We ran GFN1-xTB (tight binding) on SnSi<sub>11</sub> (C222) ((001) plane strained biaxially by +1.6%, remaining dimensions unchanged) and found that its DOS within ~0.4 eV of E<sub>F</sub> is 0.517 states/eV per atom, its strain energy per atom is 7.364 meV atom⁻¹ and its average in-plane stress (tensile positive) is 4.109 GPa.
We ran GGA-PBE on TaGeC<sub>2</sub> (P3m1) and found that its DOS within ~0.4 eV of E<sub>F</sub> is 0.189 states/eV per atom.
We ran GGA-PBEsol on VZr<sub>2</sub>HfS<sub>8</sub> (Amm2) (remark: doubtful: the average over energy may be far from the value at the Fermi level itself, and can even change the other way) and found that its DOS within ~0.4 eV of E<sub>F</sub> is 0.172 states/eV per atom.
When Mo5B2Si (I4/mcm) is calculated with AM05, the DOS within ~0.4 eV of E<sub>F</sub> is 0.614 states/eV per atom.